With HSE06, we obtain for CaTiIrGa (space group F-43m, cubic) a density of 8.803 g/cc, a ⟨d_NN⟩ of 2.778 Å, a cell parameter a of 6.415 Å and an average nearest-neighbor distance at the 8-coordinate Ca site of 2.778 Å.

With r2SCAN, we obtain for Cu2GeSSe2 (space group Cmc21) a density of 5.288 g/cc, a ⟨d_NN⟩ of 2.300 Å, a cell parameter a of 11.58 Å, a b-axis length of 6.660 Å, a cell parameter along the c axis of 6.348 Å and an average nearest-neighbor distance at the 4-coordinate Cu site of 2.377 Å.

Calculations on CoIrCuZn (space group F-43m) with PBEsol yield a density of 12.73 g/cc, a ⟨d_NN⟩ of 2.525 Å, a cell parameter a of 5.832 Å and an average nearest-neighbor distance at the 8-coordinate Co site of 2.525 Å.

With PBEsol, we obtain for La2PAs (space group P4/mmm, tetragonal) a density of 5.770 g/cc and a ⟨d_NN⟩ of 3.022 Å.

With HSE06, we obtain for Mg6TiO8 (space group Fm-3m, cubic) (uniaxially strained by +2% along [001]) a density of 3.541 g/cc, a ⟨d_NN⟩ of 2.027 Å, a min. Mg–1NN distance of 2.095 Å, a longest Mg–neighbour distance in the first coordination sphere of 2.153 Å and a strain averaged over the two transverse directions of -0.509 %.

When unstrained CdO (cubic, Fm-3m) is measured, the density is 8150 kg/m³ (298 K). Calculations on rock salt cadmium oxide ((001) plane strained biaxially by +1%) with r2SCAN yield a density of 8.006 g/cc, a ⟨d_NN⟩ of 2.339 Å, a min. Cd–1NN distance of 2.339 Å, a longest Cd–neighbour distance in the first coordination sphere of 2.386 Å and a lattice strain Δd/d_0 of the (001) planes of -0.963 %.

With r2SCAN, we obtain for Zr4Mo3 (space group C2/m) a density of 8.012 g/cc, a ⟨d_NN⟩ of 2.788 Å, a cell parameter a of 10.22 Å, a b-axis length of 4.746 Å, a cell parameter along the c axis of 5.619 Å and a cell angle beta (conventional cell) of 96.85 °.

Experiment gives SnSe (Fm-3m) a = 6.023 Å (NaCl type). Experiment gives SnSe (orthorhombic, Pnma) a density of 6.18 g/cm³. With rev-vdW-DF2, we obtain for rock salt tin selenide (rock-salt (B1) input geometry) a density of 6.012 g/cc, a ⟨d_NN⟩ of 3.011 Å, a cell parameter a of 6.022 Å and a smallest separation between any tin atom and another atom of 3.011 Å.

Calculations on MgZn5S6 (space group C222) with PBEsol yield a density of 3.807 g/cc, a ⟨d_NN⟩ of 2.333 Å, a cell parameter a of 5.406 Å, a b-axis length of 16.22 Å, a cell parameter along the c axis of 5.407 Å and an average nearest-neighbor distance at the 4-coordinate Zn site of 2.326 Å.

Calculations on Ba2SrIrSe6 (space group Fm-3m, cubic) with r2SCAN yield a density of 5.697 g/cc, a ⟨d_NN⟩ of 2.755 Å, a cell parameter a of 10.62 Å and an average first-shell bond length around the Se site of 2.452 Å.

Calculations on Mn3Fe3PdNi (space group Cmcm, orthorhombic) with PBEsol yield a density of 8.701 g/cc, a ⟨d_NN⟩ of 2.458 Å, a cell parameter a of 8.058 Å, a b-axis length of 8.102 Å and a cell parameter along the c axis of 5.817 Å.

Calculations on BaMoSe4 (space group I4_1/a, tetragonal) with HSE06 yield a density of 4.682 g/cc, a ⟨d_NN⟩ of 2.477 Å, a cell parameter a of 6.701 Å, a cell parameter along the c axis of 17.35 Å and an average first-shell bond length around the Se site of 2.301 Å.

With r2SCAN, we obtain for TiZrNbN2 (space group R3m, rhombohedral) a density of 6.810 g/cc, a ⟨d_NN⟩ of 2.181 Å, a cell parameter a of 3.116 Å, a cell parameter along the c axis of 22.61 Å and an average nearest-neighbor distance at the 3-coordinate Ti site of 2.131 Å.

With r2SCAN, we obtain for Ta2Co3Cu (space group R-3m, rhombohedral) a density of 13.25 g/cc, a ⟨d_NN⟩ of 2.480 Å, a cell parameter a of 4.784 Å, a cell parameter along the c axis of 11.42 Å and an average nearest-neighbor distance at the 16-coordinate Ta site of 2.812 Å.

Calculations on SmCoGe (space group P4/nmm, tetragonal) with PBEsol yield a density of 8.468 g/cc, a ⟨d_NN⟩ of 2.572 Å, a cell parameter a of 3.974 Å, a cell parameter along the c axis of 7.000 Å and an average nearest-neighbor distance at the 4-coordinate Ge site of 2.358 Å.

With r2SCAN, we obtain for Hg4AgAl3 (space group P4/mmm, tetragonal) a density of 10.36 g/cc, a ⟨d_NN⟩ of 3.011 Å, a cell parameter a of 3.074 Å, a cell parameter along the c axis of 16.82 Å and an average nearest-neighbor distance at the 12-coordinate Hg site of 3.040 Å.

With HSE06, we obtain for PbTl2MoWO8 (space group R3m, rhombohedral) a density of 7.133 g/cc, a ⟨d_NN⟩ of 1.959 Å, a cell parameter a of 6.172 Å, a cell parameter along the c axis of 21.67 Å and an average nearest-neighbor distance at the 6-coordinate Pb site of 2.621 Å.

Experimentally, unstrained Cu3AsSe4 (sphalerite) has a density of 5.61 g/cm³ (experimental). Calculations on Cu3AsSe4 (space group P-43m, cubic) (uniaxially strained by -3% along [001]) with r2SCAN yield a density of 5.662 g/cc, a ⟨d_NN⟩ of 2.390 Å, a min. As–1NN distance of 2.478 Å, a longest As–neighbour distance in the first coordination sphere of 2.478 Å and a strain averaged over the two transverse directions of 1.205 %.

With r2SCAN, we obtain for Mo3Si4Ge2 (space group C2, monoclinic) a density of 7.248 g/cc, a ⟨d_NN⟩ of 2.570 Å, a cell parameter a of 4.652 Å, a b-axis length of 8.081 Å, a cell parameter along the c axis of 6.648 Å and a cell angle beta (conventional cell) of 90.24 °.

With r2SCAN, we obtain for Sc4As3N (space group Pm-3m) a density of 4.691 g/cc, a ⟨d_NN⟩ of 2.646 Å, a cell parameter a of 5.292 Å and an average nearest-neighbor distance at the 6-coordinate Sc site of 2.646 Å.

Calculations on RhPt5Cu4 (space group P4/mmm, tetragonal) with r2SCAN yield a density of 16.17 g/cc, a ⟨d_NN⟩ of 2.651 Å, a cell parameter a of 2.741 Å, a cell parameter along the c axis of 18.21 Å and an average nearest-neighbor distance at the 12-coordinate Rh site of 2.729 Å.

With r²SCAN+D3(BJ), we obtain for TiW3S4Se4 (space group P3m1) a density of 7.402 g/cc, a ⟨d_NN⟩ of 2.451 Å, a cell parameter a of 3.267 Å, a cell parameter along the c axis of 25.32 Å and an average nearest-neighbor distance at the 6-coordinate W site of 2.474 Å.

Experiment gives In2S (phase not stated) a density of 5.87 g/cm³. Calculations on indium(I) sulfide (In2S) (space group Fmm2, orthorhombic) with r2SCAN yield a density of 5.493 g/cc, a ⟨d_NN⟩ of 2.799 Å, a cell parameter a of 4.130 Å, a b-axis length of 12.15 Å, a cell parameter along the c axis of 6.305 Å and an average nearest-neighbor distance at the 6-coordinate S site of 2.853 Å.

With r2SCAN, we obtain for TaAl2O4 (space group Imma) a density of 6.979 g/cc, a ⟨d_NN⟩ of 1.875 Å, a cell parameter a of 5.474 Å, a b-axis length of 6.088 Å, a cell parameter along the c axis of 8.536 Å and an average first-shell bond length around the Al site of 1.909 Å.

With PBEsol, we obtain for MnCo7 (space group Fm-3m, cubic) ((001) plane strained biaxially by -1%) a density of 9.441 g/cc, a ⟨d_NN⟩ of 2.424 Å, a min. Mn–1NN distance of 2.424 Å, a longest Mn–neighbour distance in the first coordination sphere of 2.449 Å and a lattice strain Δd/d_0 of the (001) planes of 1.064 %.

With PBEsol, we obtain for CsRbCu4As2 (space group Pmm2) a density of 5.518 g/cc, a ⟨d_NN⟩ of 2.639 Å, a cell parameter a of 4.228 Å, a b-axis length of 6.690 Å, a cell parameter along the c axis of 6.623 Å and an average nearest-neighbor distance at the 6-coordinate Cu site of 2.456 Å.

Calculations on SrLaAgZn (space group Cm, monoclinic) with r2SCAN yield a density of 5.620 g/cc, a ⟨d_NN⟩ of 3.036 Å, a cell parameter a of 12.21 Å, a b-axis length of 9.762 Å, a cell parameter along the c axis of 8.585 Å and a cell angle beta (conventional cell) of 112.6 °.

With PBEsol, we obtain for PbCuO2 (space group Cmmm, orthorhombic) a density of 9.187 g/cc, a ⟨d_NN⟩ of 2.099 Å, a cell parameter a of 5.557 Å, a b-axis length of 11.31 Å, a cell parameter along the c axis of 3.482 Å and an average nearest-neighbor distance at the 8-coordinate Pb site of 2.664 Å.

With r2SCAN, we obtain for Ag2CuInS4 (space group Ama2, orthorhombic) a density of 4.955 g/cc, a ⟨d_NN⟩ of 2.371 Å, a cell parameter a of 7.926 Å, a b-axis length of 8.064 Å and a cell parameter along the c axis of 10.96 Å.

Calculations on Co2Ir (space group I4/mcm, tetragonal) with PBEsol yield a density of 13.20 g/cc, a ⟨d_NN⟩ of 2.301 Å, a cell parameter a of 5.622 Å, a cell parameter along the c axis of 4.936 Å and an average nearest-neighbor distance at the 10-coordinate Ir site of 2.493 Å.

With PBEsol, we obtain for Hg3ZnSe3Te (space group Pmm2) a density of 7.473 g/cc, a ⟨d_NN⟩ of 2.615 Å, a cell parameter a of 4.303 Å, a b-axis length of 4.338 Å, a cell parameter along the c axis of 12.28 Å and an average nearest-neighbor distance at the 4-coordinate Hg site of 2.683 Å.

Experimentally, CoGe (Ni3Sn4 type, C2/m) has a density of 8.24 g/cm³ (pycnometric). With r2SCAN, we obtain for cobalt monogermanide (CoGe) (space group F-43m, cubic) a density of 6.172 g/cc, a ⟨d_NN⟩ of 2.257 Å, a cell parameter a of 5.212 Å and a smallest separation between any cobalt atom and another atom of 2.257 Å.